First-principles data

rev-vdW-DF2+U predicts that CaBi₂TiO₆ (#146) has an average electron effective mass of 0.93 m_e.
rVV10 predicts that Bi3ScSe3Te3 (R3m) has an average electron effective mass of 0.25 m_e.
GLLB-SC gives Ba₂BiI (#166) an average electron effective mass of 0.43 m_e.
rVV10 gives AlGeTe₃ (#12) an average electron effective mass of 0.08 m_e.
MS0 gives P₂Se₅ (#43) an average electron effective mass of 0.87 m_e.
WC gives SrAg2Te2 (P-3m1) an average electron effective mass of 0.09 m_e.
GFN1-xTB (tight binding) predicts that CSi₉ (#82) (remark: doubtful) has an average electron effective mass of 0.42 m_e.
r2SCAN+SOC gives Li₂SrTiO₄ (#121) an average electron effective mass of 2.89 m_e.
DFT-PBEsol predicts that Sr2MgS3 (P-3m1) has an average electron effective mass of 0.42 m_e.
DFT-r2SCAN gives Ra3SrO4 (Cmmm) an average electron effective mass of 0.51 m_e.
TASK predicts that KNa₂TlBr₂Cl₂ (#10) has an average electron effective mass of 0.91 m_e.
DFT-PBEsol predicts that Pb₂HfSnO₆ (#44) has an average electron effective mass of 0.38 m_e.